rutile TiO2, complex formed by a Ga atom occupying a Ti lattice site and a Nb atom occupying a Ti lattice site / HSE06 (remark: sensitive to the host's soft mode) / spin magnetic moment in the +1 charge state: 1 Bohr magnetons / spin magnetic moment in the 0 charge state: 0 Bohr magnetons / spin magnetic moment in the -1 charge state: 1 Bohr magnetons
α-quartz SiO2 (P3221), interstitial H next to interstitial H / HSE06 (remark: H_i–H_i(+2) is lower with its parts further apart) / spin magnetic moment in the +2 charge state: 0 Bohr magnetons
h-BN, complex formed by a N-on-B antisite defect and a H interstitial / HSE06 / spin magnetic moment in the +1 charge state: 0 Bohr magnetons / spin magnetic moment in the 0 charge state: 1 Bohr magnetons / spin magnetic moment in the -2 charge state: 1 Bohr magnetons
GaAs, complex formed by a Te atom occupying an As lattice site and the As vacancy / HSE06 (remark: Te_As–v_As can rearrange into a lower defect) / spin magnetic moment in the +2 charge state: 0 Bohr magnetons
4H-SiC, complex formed by a P atom occupying a C lattice site and an O interstitial / HSE06 (remark: P_C–O_i(+1) is lower with its parts further apart) / spin magnetic moment in the +1 charge state: 0 Bohr magnetons
Si, complex formed by substitutional Sn and a C interstitial / HSE06 / spin magnetic moment in the +1 charge state: 1 Bohr magnetons / spin magnetic moment in the 0 charge state: 0 Bohr magnetons / spin magnetic moment in the -1 charge state: 1 Bohr magnetons
InGaZnO4 (P2/m), Li on Zn's site next to N on O's site, an ordered alloy / HSE06 (remark: the host may rearrange around Li_Zn–N_O(+6); Li_Zn–N_O(+6) may not be converged) / spin magnetic moment in the +6 charge state: 0 Bohr magnetons
GaN, complex formed by a Ge atom occupying a Ga lattice site and the Ga vacancy / HSE06 / spin magnetic moment in the 0 charge state: 2 Bohr magnetons / spin magnetic moment in the -1 charge state: 1 Bohr magnetons / spin magnetic moment in the -2 charge state: 0 Bohr magnetons
monoclinic HfO2 (P2_1/c), complex formed by a C atom occupying an O lattice site and a Cu interstitial / HSE06 (remark: C_O–Cu_i(+7) may not be converged; a level of C_O–Cu_i may be missing) / spin magnetic moment in the +7 charge state: 0 Bohr magnetons
AlN, complex formed by a B atom occupying an Al lattice site and a Hf atom occupying an Al lattice site / HSE06 (remark: another spin is within 0.1 eV) / spin magnetic moment in the -1 charge state: 0 Bohr magnetons
alpha-Al2O3 (R-3c), Cu interstitial / HSE06 (remark: the host may rearrange around Cu_i(-1)) / spin magnetic moment in the -1 charge state: 0 Bohr magnetons
ZnO, complex formed by an Al atom occupying a Zn lattice site and a N atom occupying an O lattice site / HSE06 / spin magnetic moment in the +1 charge state: 1 Bohr magnetons / spin magnetic moment in the 0 charge state: 0 Bohr magnetons
zinc-blende GaP (F-43m), Zn on Ga's site next to interstitial H / HSE06 / spin magnetic moment in the 0 charge state: 0 Bohr magnetons / spin magnetic moment in the -2 charge state: 0 Bohr magnetons
CuAu-I ordered InGaAs2, complex formed by a Si atom occupying a Ga lattice site and a Sn atom occupying an In lattice site, chemically ordered alloy / HSE06 / spin magnetic moment in the +2 charge state: 0 Bohr magnetons
cubic Y2O3 (Ia-3), Ca on Y's site next to a vacancy of Y / HSE06 (remark: Ca_Y–v_Y(+2) can rearrange into a lower defect; the host may rearrange around Ca_Y–v_Y(+2)) / spin magnetic moment in the +2 charge state: 4 Bohr magnetons
A-La2O3, complex formed by a N atom occupying an O lattice site and a Zr atom occupying a La lattice site / HSE06 (remark: the host may rearrange around N_O–Zr_La(+6); N_O–Zr_La(+6) may not be converged) / spin magnetic moment in the +6 charge state: 0 Bohr magnetons